Simulation summary

Compound & Space group & Case & Theory & Result \\
\hline
Sr2NCl & R-3m & +2% biaxial strain in (0001), no Poisson relaxation & DFT-PBEsol & lowest q = 0 optical phonon frequency ν_opt (minus sign if imaginary) 102.4 1/cm; mean clamped-ion dielectric constant 4.787; zero-frequency electronic refractive index (directional average) 2.188 \\
Ti3PtAl4 & Pm & at the lattice parameters of Ti3PtSi4 & WC & D(E) averaged from about 0.2 eV below to about 0.2 eV above E_F 0.545 states/eV per atom \\